DFT results

At the r2SCAN level, a neutral Cu interstitial in SrSiV2O8 in P-3 (36-atom cell, from the pure elements) shows a defect formation enthalpy ΔHf of 2.27 eV.
At the HSE06 level, the neutral Zn vacancy (VZn) (site 2 of 5) in MgZn5S5Te in #156 (supercell size: 48 atoms, reference: pure elements) (remark: doubtful: it includes the strain energy of another functional's geometry) shows a defect formation enthalpy ΔHf of 3.84 eV.
According to r2SCAN, a neutral Rh interstitial in Ca2TiRh4As3 in P-4m2 (30-atom cell, from the pure elements) has a defect formation enthalpy ΔHf of 1.41 eV.
According to LDA, the neutral N vacancy (VN) (site 4 of 4) in ordered Al0.75Ga0.25N in #156 (supercell size: 32 atoms, reference: pure elements) (remark: doubtful: it includes the strain energy of another functional's geometry) has a defect formation enthalpy ΔHf of 6.16 eV.
At the HSE06 level, neutral antisite Se on the S sublattice (SeS) (site 3 of 3) in Zn6S5Se in #5 (supercell size: 36 atoms, reference: pure elements) shows a defect formation enthalpy ΔHf of 0.24 eV.
According to r2SCAN, a neutral Y vacancy in Y2ZrZn3 in P-3m1 (36-atom cell, from the pure elements) has a defect formation enthalpy ΔHf of 2.16 eV.
At the MACE-MPA-0+D3(BJ) (machine-learned potential) level, the neutral O vacancy (VO) (1-fold site) in C2BiO3 in #12 (supercell size: 36 atoms, reference: pure elements) shows a defect formation enthalpy ΔHf of 3.82 eV.
According to r2SCAN, the neutral Cd vacancy (VCd) (site 1 of 3) in ordered CdS0.6Se0.4 in #5 (supercell size: 30 atoms, reference: pure elements) has a defect formation enthalpy ΔHf of 3.84 eV.
According to r2SCAN+rVV10, neutral antisite Sc on the Hf sublattice (ScHf) in ScHf2Co4Si4 in #12 (supercell size: 33 atoms, reference: pure elements) (remark: doubtful: it includes the strain energy of another functional's geometry) has a defect formation enthalpy ΔHf of 0.28 eV.
At the r2SCAN level, a neutral C interstitial defect (C_{i}) in Ti5Si3 (pentatitanium trisilicide) in #140 (32-atom supercell, Si-rich conditions) shows a defect formation enthalpy ΔHf of 0.12 eV.
According to PBEsol, the neutral As vacancy (VAs) (next to 1 B) in AlB6P5As2 in #8 (supercell size: 42 atoms, reference: pure elements) (remark: doubtful: a missing or small moment may come from starting with too little spin, or none) has a defect formation enthalpy ΔHf of -1.13 eV.
At the HSE06 level, the neutral Nb vacancy (VNb) in TiTa2NbMo4 in #166 (supercell size: 32 atoms, reference: pure elements) (remark: doubtful: it includes the strain energy of another functional's geometry) shows a defect formation enthalpy ΔHf of 4.55 eV.
At the MS-PBEl level, a neutral H interstitial in HCrO2 in Cc (32-atom cell, from the pure elements) (remark: doubtful: it includes the strain energy of another functional's geometry) shows a defect formation enthalpy ΔHf of 2.60 eV.
At the PBEsol level, a neutral As-on-Bi antisite in Bi2AsTe in R-3m (32-atom cell, from the pure elements) shows a defect formation enthalpy ΔHf of 0.44 eV.
According to r2SCAN, neutral antisite Al on the In sublattice (AlIn) (site 1 of 2) in ordered In0.4Ga0.2Al0.4As in #44 (supercell size: 30 atoms, reference: pure elements) has a defect formation enthalpy ΔHf of -0.51 eV.
According to optB86b-vdW, neutral antisite Mg on the Ge sublattice (MgGe) (8-fold site) in BaMg4Ge3 in #123 (supercell size: 32 atoms, reference: pure elements) (remark: doubtful: it includes the strain energy of another functional's geometry) has a defect formation enthalpy ΔHf of 2.15 eV.
At the optB88-vdW level, a neutral Cu vacancy (next to 4 Cu and 8 Pt) in Pt4Cu3Sn in I4/mmm (32-atom cell, from the pure elements) (remark: doubtful: it includes the strain energy of another functional's geometry) shows a defect formation enthalpy ΔHf of 1.19 eV.
At the PET-MAD-S 1.6 (machine-learned potential) level, the neutral Si vacancy (VSi) (site 2 of 5) in SnSi5CGe5 in #25 (supercell size: 48 atoms, reference: pure elements) shows a defect formation enthalpy ΔHf of 2.70 eV.
At the PBEsol level, a neutral Co interstitial (Co_{i}) in HfCoAl2 in #123 (supercell size: 32 atoms, reference: pure elements) shows a defect formation enthalpy ΔHf of 2.35 eV.
At the PBEsol level, a neutral Pt vacancy in SrLaPt2P2 in P-3m1 (24-atom cell, from the pure elements) shows a defect formation enthalpy ΔHf of 1.53 eV.
At the HSE06 level, the neutral La vacancy (VLa) (next to 9 Te) in La4BiTe7 in #115 (supercell size: 24 atoms, reference: pure elements) (remark: doubtful: it includes the strain energy of another functional's geometry) shows a defect formation enthalpy ΔHf of 6.35 eV.
At the PBEsol level, the neutral Si vacancy (VSi) (12-fold site) in Ti2MoC2Si in #156 (supercell size: 48 atoms, reference: pure elements) shows a defect formation enthalpy ΔHf of 2.35 eV.
At the PBEsol level, neutral antisite P on the Se sublattice (PSe) in ScZrPSe in #160 (supercell size: 52 atoms, reference: pure elements) shows a defect formation enthalpy ΔHf of 0.51 eV.
At the HSE06 level, neutral antisite Ga on the As sublattice (GaAs) in ordered In0.75Ga0.25P0.75As0.25 in #38 (supercell size: 32 atoms, reference: pure elements) (remark: doubtful: it includes the strain energy of another functional's geometry) shows a defect formation enthalpy ΔHf of 2.55 eV.